Computed values

ωB97M-V//r²SCAN+rVV10 predicts that CF2 adsorbed on Si(110), with one H on each top Si atom (coverage 0.80 per nm², reacted: CHF2 (with H from the surface, on Si)) (remark: not checked against measurements; other products may be lower) has a reactive adsorption energy from the gas (negative if exothermic) of -2.47 eV. r²SCAN+rVV10 predicts that acetylacetone (enol) adsorbed on amorphous SiO2 with 2.1 OSiMe3 and 2.1 OH per nm² (coverage 0.69 per nm², reacted: C6H11O2 (with CH3 from the surface, on Si)) (remark: not checked against measurements; one small patch, and a learned potential made the glass; the surface is metastable, as it has a lower form; other products may be lower) has a reactive adsorption energy from the gas (negative if exothermic) of -1.07 eV. vdW-DF2 gives RuCp2 adsorbed on bare Rh(111) (coverage 1.01 per nm², reacted: split into RuC10H8 (on Rh) and 2 × H (on Rh), 2 C-H bonds opened) (remark: the same calculation in r2SCAN+rVV10 missed its lab check; other products may be lower) a reactive adsorption energy from the gas (negative if exothermic) of -0.69 eV. r²SCAN+rVV10 predicts that NF3/m-HfO2(-111) (clean surface) (coverage 0.76 per nm², reacted: split into NO (with O from the surface, unbound) and 3 × F (on Hf), 3 F-N bonds opened) (remark: not checked against measurements; other products may be lower) has a reactive adsorption energy from the gas (negative if exothermic) of -6.27 eV. HSE06-D3//r²SCAN+rVV10 gives HCl adsorbed on bare bixbyite In2O3(111) (coverage 0.56 per nm², reacted: split into Cl (on In) and H (on O), 1 Cl-H bond opened) (remark: not checked against measurements; other products may be lower) a reactive adsorption energy from the gas (negative if exothermic) of -2.80 eV. r²SCAN+rVV10 predicts that MoO2Cl2 adsorbed on bare θ-TaN(0001), ending in Ta (coverage 1.12 per nm², reacted: split into MoCl (on Ta), 2 × O (on Ta) and Cl (on Ta), 2 Mo-O and 1 Mo-Cl bonds opened) (remark: this method missed its lab check; the surface is metastable, as it has a lower form; other products may be lower) has a reactive adsorption energy from the gas (negative if exothermic) of -9.58 eV. HSE06-D3//r²SCAN+rVV10 predicts that H2O2 adsorbed on bare β-Ga2O3(010) (coverage 0.73 per nm², reacted: split into O2 (on Ga) and 2 × H (on O), 2 O-H bonds opened) (remark: the surface is metastable, as it has a lower form; other products may be lower) has a reactive adsorption energy from the gas (negative if exothermic) of -3.21 eV. optB88-vdW gives SF6/C54-TiSi2(001), clean surface (coverage 0.64 per nm², reacted: split into SF3 (on Si) and 3 × F (on Ti), 3 S-F bonds opened) (remark: not checked against measurements; the thin slab distorts; the surface is metastable, as it has a lower form) a reactive adsorption energy from the gas (negative if exothermic) of -7.42 eV. rev-vdW-DF2 gives Zn(C2H5)2 on bare Pd(111) (coverage 0.95 per nm², reacted: split into ZnC2H5 (on Pd) and C2H5 (on Pd), 1 Zn-C bond opened) (remark: the same calculation in r2SCAN+rVV10 missed its lab check) a reactive adsorption energy from the gas (negative if exothermic) of -2.40 eV. rev-vdW-DF2//r²SCAN+rVV10 gives MeCHO adsorbed on β-Si3N4(0001) with 6.0 NH2 and 6.0 NH per nm² (coverage 0.67 per nm², reacted: C2H6NO (with NH2 from the surface, on Si)) (remark: not checked against measurements; other products may be lower) a reactive adsorption energy from the gas (negative if exothermic) of -1.03 eV. rev-vdW-DF2 predicts that NH2 on an otherwise clean W(110) surface (coverage 0.88 per nm², reacted: split into NH (on W) and H (on W), 1 N-H bond opened) (remark: the same calculation in r2SCAN+rVV10 missed its lab check; other products may be lower) has a reactive adsorption energy from the gas (negative if exothermic) of -4.88 eV. r²SCAN+rVV10 predicts that SiCl4 adsorbed on GaN(0001), with H on three in four of the top Ga atoms (coverage 0.95 per nm², reacted: split into SiH2Cl2 (with H2 from the surface, on Ga) and 2 × Cl (on Ga), 2 Si-Cl bonds opened) (remark: not checked against measurements; the slab has an unscreened polarization field; other products may be lower) has a reactive adsorption energy from the gas (negative if exothermic) of -1.54 eV.